Simulation summary

triclinic MgAl2TiO6 [P1] / r2SCAN / crystal density 3.73 g cm⁻³ / energy relative to the most stable decomposition products 33 meV atom⁻¹ / cohesion energy 6.31 eV per atom